With r2SCAN, we obtain for AgIn2Sn (space group P-3m1, #164) a plasma frequency of 7.43 eV, a Fermi-surface rms average of v_F of 11.3 ×10⁵ m/s, a ρ_0 × λ of 10.6 ×10⁻¹⁶ Ω m², an ω_p,min of 7.17 eV, a ħω_p (max) of 7.94 eV and a resistivity scaling figure of merit ρλ for the best axis of 9.28 ×10⁻¹⁶ Ω m².

Calculations on LaPdAuSn2 (space group I-4m2) with r2SCAN yield a volume-normalised absorption cross-section of a small spherical particle in water over 400–700 nm of 19 μm²/μm³ and a volume-normalised absorption cross-section of a small spherical particle in water over 700–1350 nm of 7.6 μm²/μm³.